Q: What does N12 give for RhAu8 (I4/mmm) (remark: doubtful: it includes the strain energy of another functional's geometry)?
A: The formation energy per atom is 0.05 eV per atom.

Task: estimate the HSE result for AuGaSe2 (P4_2/m).
Answer: lattice constant a 6.535 angstrom and lattice parameter c 6.396 angstrom

Q: What does r²SCAN give for the point defect Zn_Ga (site 5 of 8) in ordered GaP0.25As0.625Sb0.125 (Pm) (1 in 16)?
A: The ΔE_sub is 0.56 eV.

Task: estimate the r²SCAN result for the (11-20) surface of Sc4Pt2AgZn (R-3m) (11.6 Å film).
Answer: nearest-neighbor distance averaged over all atoms 2.767 angstrom, slab thickness d between the centres of the outermost atoms 9.455 angstrom and minimum atomic pair distance r_min 2.621 angstrom

Q: What does r²SCAN give for Ca2SnTe3 (P-3m1)?
A: The formation energy per atom is -1.34 eV per atom.

Task: estimate the r²SCAN result for Cu3Ni3Sb2 (Fmmm).
Answer: average DOS within approximately ±0.4 eV of the Fermi level 0.569 states/eV per atom

Task: estimate the r²SCAN result for In10Sn4Bi (I4/m).
Answer: lattice constant a 10.80 angstrom and lattice parameter c 7.947 angstrom

Q: What does GGA-PBEsol give for a neutral Ga vacancy in GaAlAsSb (P-4m2) (32-atom cell)?
A: The calculated ε(lowest unoccupied) − ε(highest occupied) is 0.000 eV.